Computed values

Formula, Symmetry, Case, Method, Calculated Eg (Li-filled) [eV]
Cu2YO4, C2/c, element: Li, r2SCAN meta-GGA, 0.49
YCu3O6, C2/m, element: Li, r2SCAN meta-GGA, 0.52
MnF4, I41md, element: Li, r2SCAN+U, 1.72
Cr3O8, P-1, element: Li, PBE+U, 1.84
CoVO3(PO4), P21, element: Li, r2SCAN+U, 1.82
CuNi4O8, Cm, -, r2SCAN+U, 0.00
Cr5O12, Pbcn, element: Li, r2SCAN+U, 0.57
MoGd2O6, Ccce, element: Li, r2SCAN meta-GGA, 1.29
MnCuF6, P-1, element: Li, r2SCAN+U, 0.87
Ca2MoO4, C2/m, element: Li, r2SCAN meta-GGA, 2.04